Simulation summary

1. SnCl4 (space group P2/c): PBE+D3(BJ) (remark: doubtful) average nearest-neighbor distance 2.412 Å
2. alpha′-Ag3In, +1.5% biaxial strain in the (110) plane, other dimensions held: GGA-PBEsol average nearest-neighbor distance 2.926 Å, minimum first-shell distance around Ag 2.926 Å, d_max from Ag to its first coordination shell 2.970 Å
3. Ba2HfReO6 (space group P4/mmm), +3.38% shear strain between [110] and [001]: GGA-PBE average nearest-neighbor distance 2.216 Å, minimum first-shell distance around O 2.054 Å, d_max from O to its first coordination shell 2.122 Å
4. Cd2Sn4S3Se3 (space group P2/m), on the lattice of Pb2Sn4S3Se3: GGA-PBEsol average nearest-neighbor distance 2.854 Å, average distance from the Cd site to its 6 nearest neighbors 2.880 Å